[r²SCAN+rVV10//rev-vdW-DF2] surface reaction Pt(cyclo[CCHCHCHCH])_ads → Pt_ads + cyclo[CCHCHCHCH]_ads on Pt(111) (remark: the same calculation in rev-vdW-DF2 missed its lab check; an adsorbate's ring lies on the surface, and has nearly left its metal; the saddle has no imaginary mode on a rigid slab): activation barrier relative to the adsorbed reactant = 0.98 eV
[RPBE//rev-vdW-DF2] CH₃CH₂OH(ads) → CH₂CH₂OH(ads) + H(ads) on Ru(0001) at a CH₃ precoverage of 5.9 nm⁻², surface cell area 1.02 nm² (remark: the reactant is unbound in this method, so this means little): activation barrier relative to the adsorbed reactant = 1.22 eV
[optB88-vdW//rev-vdW-DF2] *Co(CH₂CHCH₂)(CO)₃ decomposition to *Co(CO)₃ + *CH₂CHCH₂ over the Si-terminated (111) facet of CoSi₂ already covered by 6.1 I adatoms per nm², surface cell area 1.49 nm² (remark: the same calculation in rev-vdW-DF2 missed its lab check on clean surfaces' barriers; the barrier may be far too high, as the path may not begin at the reactant's lowest pose; the layer rearranges into a higher form than its reference, and a lower one may exist; the search may have missed a lower arrangement of the layer; a lower path may have been missed): activation barrier relative to the adsorbed reactant = 2.14 eV, saddle-point energy with respect to the gaseous reactant = 1.54 eV
[rev-vdW-DF2] reaction Al(dmap)Cl* → Al(dmap)* + Cl* on Al-terminated NiAl(100), dmap: 1-dimethylamino-2-propoxide (remark: this method missed its lab check): activation barrier relative to the adsorbed reactant = 0.12 eV
[r²SCAN+rVV10//rev-vdW-DF2] the reaction Mo((CH3)3CN)2(N(CH3)2)2* → Mo(CH3C(CH2)(CH3)N)((CH3)3CN)(N(CH3)2)2* + H* on Si-terminated tetragonal MoSi2(112) precovered with 3.6 I per nm², 1.65 nm² cell (remark: the same calculation in rev-vdW-DF2 missed its lab check on clean surfaces' barriers; the barrier may be too high, as the path starts above the reactants' lowest state): activation barrier relative to the adsorbed reactant = 2.09 eV
[optB88-vdW//rev-vdW-DF2] reaction Rh(acac)(cod)* → Rh(CH3C(O)CHC(CH2)O)(cod)* + H* on Rh(211) precovered with 1.1 acac per nm², 1.78 nm² cell, acac: acetylacetonate, cod: 1,5-cyclooctadiene (remark: the same calculation in rev-vdW-DF2 missed its lab check on clean surfaces' barriers): activation barrier relative to the adsorbed reactant = 0.49 eV, saddle-point energy with respect to the gaseous reactant = -3.07 eV
[optB88-vdW//rev-vdW-DF2] reaction Al(EtCp)(CH3)2* → Al(CH3)2* + (EtCp)* on Al/Ir-terminated IrAl(110) (remark: the same calculation in rev-vdW-DF2 missed its lab check; an adsorbate's ring lies on the surface, and has nearly left its metal): activation barrier relative to the adsorbed reactant = 0.47 eV
[optB88-vdW//rev-vdW-DF2] the reaction Al(CH3)2Cl2* → Al(CH3)Cl2* + CH3* on Al/Ru-terminated RuAl(110) (remark: the same calculation in rev-vdW-DF2 missed its lab check; a bond is so stretched that an adsorbate may be little more than its pieces; further bonds break past the saddle): activation barrier relative to the adsorbed reactant = 0.05 eV
[r²SCAN+rVV10//rev-vdW-DF2] reaction Al(C2H5)(dmap)* → Al(dmap)* + C2H5* on Al/Cu-terminated η2-CuAl(001) (axes b < c < a), dmap: 1-dimethylamino-2-propoxide (remark: the same calculation in rev-vdW-DF2 missed its lab check): activation barrier relative to the adsorbed reactant = 0.81 eV
[optB88-vdW//rev-vdW-DF2] Ta(CH₃O)₄(NH₂)* dissociation into Ta(CH₃O)₃(NH₂)* + CH₃O* on the nitrogen-terminated (101̄1) surface of ε-TaN (remark: the same calculation in rev-vdW-DF2 missed its lab check; a bond is so stretched that an adsorbate may be little more than its pieces): activation barrier relative to the adsorbed reactant = 0.04 eV
[optB88-vdW//rev-vdW-DF2] RhCl(CO)₂* → RhCl(CO)* + CO* over RhAl(110) terminated by Al and Rh, C₂H₅ precoverage 4.0 nm⁻², surface cell area 1.01 nm² (remark: the same calculation in rev-vdW-DF2 missed its lab check on clean surfaces' barriers): activation barrier relative to the adsorbed reactant = 0.20 eV, saddle-point energy with respect to the gaseous reactant = -2.80 eV, transition-state energy relative to that on the clean surface, both referenced to the gas phase = 0.31 eV
[r²SCAN+rVV10//rev-vdW-DF2] bond scission of adsorbed CHCF that gives CCF* and H* on iridium (100) (remark: the same calculation in rev-vdW-DF2 missed its lab check): activation barrier relative to the adsorbed reactant = 1.16 eV, saddle-point energy with respect to the gaseous reactant = -3.65 eV
[RPBE//rev-vdW-DF2] reaction Zr(MeCp)2* → Zr(MeCp)* + (MeCp)* on Al-terminated D023-ZrAl3(110): activation barrier relative to the adsorbed reactant = 0.60 eV
[rev-vdW-DF2] CH₃CH₂I(ads) → C₂H₅(ads) + I(ads) on Mo(110) at a CO precoverage of 10.7 nm⁻², surface cell area 1.12 nm² (remark: this method missed its lab check on clean surfaces' barriers): activation barrier relative to the adsorbed reactant = 1.00 eV, activation barrier for the back reaction starting from separately adsorbed products = 1.95 eV, saddle-point energy with respect to the gaseous reactant = 0.56 eV, transition-state energy relative to that on the clean surface, both referenced to the gas phase = 1.72 eV
[optB88-vdW//rev-vdW-DF2] reaction Ti(N(CH3)2)2Cl2* → Ti(N(CH3)2)2Cl* + Cl* on Al-terminated γ-TiAl(110) precovered with 3.7 N(CH3)2 per nm², surface cell area 1.37 nm² (remark: the same calculation in rev-vdW-DF2 missed its lab check on clean surfaces' barriers; the program warned about an electronic state; the layer rearranges into a higher form than its reference, and a lower one may exist): activation barrier relative to the adsorbed reactant = 1.39 eV, saddle-point energy with respect to the gaseous reactant = 0.55 eV
[RPBE//rev-vdW-DF2] the reaction SiH3N(CH3)2* → N(CH3)2* + SiH3* on Si-terminated Mo3Si(110) precovered with 8.9 Si per nm², 1.35 nm² cell (remark: the reactant is unbound in this method, so this means little): activation barrier relative to the adsorbed reactant = 0.14 eV
[r²SCAN+rVV10//rev-vdW-DF2] cleavage of one Al–CH₃CH(CH₂)CH₃ bond in adsorbed Al(CH₃CH(CH₂)CH₃)3 to give Al(CH₃CH(CH₂)CH₃)2* + CH₃CH(CH₂)CH₃* on the mixed-terminated (Al/Sc) Al₃Sc(111) slab precovered by 5.4 I atoms per nm², surface cell area 2.03 nm² (remark: the same calculation in rev-vdW-DF2 missed its lab check on clean surfaces' barriers; the saddle has no imaginary mode on a rigid slab): activation barrier relative to the adsorbed reactant = 0.91 eV
[RPBE//rev-vdW-DF2] step SiH₃Cl* → SiH₂Cl* + H* on Cl-precovered CsCl-type RuSi(110) (Ru/Si termination, 7.2 Cl nm⁻²), surface cell area 0.97 nm² (remark: the layer rearranges into a higher form than its reference, and a lower one may exist; the surface itself rearranges; the reactant is unbound in this method, so this means little): activation barrier relative to the adsorbed reactant = 0.33 eV
[optB88-vdW//rev-vdW-DF2] reaction SiH3N(CH3)2* → N(CH3)2* + SiH3* on Si-terminated tetragonal WSi2(112) precovered with 4.0 N(CH3)2 per nm², surface cell area 1.24 nm² (remark: the same calculation in rev-vdW-DF2 missed its lab check on clean surfaces' barriers; only an estimate, as no saddle converged): activation barrier relative to the adsorbed reactant = 1.84 eV, saddle-point energy with respect to the gaseous reactant = 1.32 eV
[optB88-vdW//rev-vdW-DF2] dissociation of adsorbed Ni(PF₃)₄ into adsorbed Ni(PF₃)₃ and PF₃ on Ni/Si-terminated NiSi(010) (lattice parameters b < a < c) (remark: the same calculation in rev-vdW-DF2 missed its lab check; the surface itself rearranges; only an estimate, as no saddle converged): activation barrier relative to the adsorbed reactant = 1.42 eV, saddle-point energy with respect to the gaseous reactant = 0.85 eV
[r²SCAN+rVV10//rev-vdW-DF2] transfer of N(CH₃)₂ from adsorbed Al(N(CH₃)₂)F to the Al-terminated Ni₂Al₃(101̄1) surface leaving adsorbed AlF (remark: the same calculation in rev-vdW-DF2 missed its lab check): activation barrier relative to the adsorbed reactant = 0.89 eV
[r²SCAN+rVV10//rev-vdW-DF2] dissociation of adsorbed Al(CH₃)₂Cl into adsorbed Al(CH₃)Cl and CH₃ on the Al/Co-terminated CoAl(110) surface already bearing 6.6 CH₃ per nm², surface cell area 0.91 nm² (remark: the same calculation in rev-vdW-DF2 missed its lab check on clean surfaces' barriers; the layer rearranges into a higher form than its reference, and a lower one may exist; an adsorbed state may be short-lived; the barrier may be too high, as the path starts above the reactants' lowest state; the saddle has no imaginary mode on a rigid slab; the energy of spin polarization is rev-vdW-DF2's; the slab's lower magnetic state isn't used): activation barrier relative to the adsorbed reactant = 0.95 eV
[rev-vdW-DF2] the reaction (CH3)2NNH2* → CH3N(CH2)NH2* + H* on Co(0001) (remark: this method missed its lab check): activation barrier relative to the adsorbed reactant = 0.79 eV, saddle-point energy with respect to the gaseous reactant = -0.53 eV
[optB88-vdW//rev-vdW-DF2] reaction O2* → 2 O* on Al/Cu-terminated θ-CuAl2(101) (remark: the same calculation in rev-vdW-DF2 missed its lab check; it probably has a faster way to split): activation barrier relative to the adsorbed reactant = 0.03 eV, saddle-point energy with respect to the gaseous reactant = -3.19 eV
[RPBE//rev-vdW-DF2] the reaction SiH3N(CH3)2* → N(CH3)2* + SiH3* on Co/Si-terminated CoSi(100) precovered with 3.4 CO per nm², 1.17 nm² cell (remark: an adsorbed state may be short-lived; it may split as it lands; only an estimate, as no saddle converged): activation barrier relative to the adsorbed reactant = 1.15 eV
[rev-vdW-DF2] loss of one H atom from adsorbed HfH(NH)F to the Hf/N-terminated HfN(100) surface, leaving Hf(NH)F* and H* (remark: this method missed its lab check): activation barrier relative to the adsorbed reactant = 0.85 eV
[optB88-vdW//rev-vdW-DF2] step Mo((CH₃)₃CN)2(NH₃)* -> Mo((CH₃)₃CN)2* + NH₃* on the Mo/N-terminated β-Mo₂N(001) slab (remark: the same calculation in rev-vdW-DF2 missed its lab check; the program warned about an electronic state): activation barrier relative to the adsorbed reactant = 0.31 eV